Computed values

MgSbTe2Cl (C2/m) was studied in DFT-r2SCAN, where its average distance from the Cl site to its 2 nearest neighbors equals 2.596 Å.

H3CdSCl3 (Pm) was studied in rev-vdW-DF2, where its average distance from the Cl site to its 2 nearest neighbors equals 2.456 Å.

C2H8ClN (C2/m) was studied in HSE06+D3, where its average distance from the Cl site to its 2 nearest neighbors equals 2.081 Å.

Within DFT-HSE06, C4H7BrClNS2 (Cc) is found to have an average distance from the Cl site to its 2 nearest neighbors of 2.440 Å.

AgCl4 (C2/m) was studied in r²SCAN+D3(BJ), where its average distance from the Cl site to its 2 nearest neighbors equals 2.613 Å.